Computed values

According to r²SCAN+U, VSi2O6 (space group C2/c) has an average Bader charge of V of 2.29 e, an average Bader charge of Si of 3.35 e and an average Bader charge of O of -1.50 e.
At the r²SCAN+U+rVV10 level, MoC3OS2Cl7 (space group Pc) shows an average Bader charge of Mo of 2.24 e, an average Bader charge of C of 0.05 e, an average Bader charge of O of -0.74 e, an average Bader charge of S of 0.42 e and an average Bader charge of Cl of -0.36 e.